{"formula": "AgNCO", "sg": "Cmcm", "case": "+2% biaxial strain in the (100) plane", "xc": "r²SCAN+D3(BJ)", "volume [Å³/atom]": 14.5}
{"formula": "YCuAl", "sg": "C2/m", "xc": "MACE-MPA-0 (machine-learned potential)", "remark": "without LO-TO splitting", "highest zone-center phonon [cm-1]": 264}
{"formula": "YTiIr₂Al", "sg": "I-4m2", "xc": "optB88-vdW", "lowest optical phonon at the zone centre (negative if imaginary) [cm⁻¹]": 103.8}
{"formula": "InAl₂Sb₃", "sg": "I-4m2", "xc": "DD-r²SCANH", "theoretical band gap [eV]": 1.52}
{"formula": "Cs2CaCl4", "sg": "I4/mmm", "xc": "r²SCAN+D4", "volume [Å³/atom]": 35.4}
{"formula": "Sc2ZnGeN4", "sg": "I-4", "case": "+0.8% biaxial strain in the (110) plane", "xc": "r2SCAN meta-GGA", "energy relative to the unstrained cell [meV/atom]": 1.231, "mean in-plane stress, positive in tension [GPa]": 1.930}
{"formula": "Ga4AlInAs2Sb4", "sg": "C2", "xc": "HSE06 hybrid DFT", "formation energy [eV/atom]": -0.30}
{"formula": "CdZn3S4", "sg": "P-4m2", "xc": "r²SCAN+D4", "static dielectric constant": 8.7}
{"formula": "MgAu₂SnSe₃Te", "sg": "Cm", "xc": "DFT (PBEsol)", "remark": "without LO-TO splitting", "highest zone-center phonon [cm-1]": 281}
{"formula": "Ca₂Ga₃", "sg": "Immm", "xc": "MACE-MPA-0 (machine-learned potential)", "remark": "without LO-TO splitting", "highest zone-center phonon [cm-1]": 184}
{"formula": "Ga₃BP₃As", "sg": "Amm2", "xc": "HSE12s+SOC", "theoretical band gap [eV]": 1.47}
{"formula": "BaBi2ZrO6", "sg": "R-3", "xc": "DFT (PBEsol)", "bulk modulus [GPa]": 66}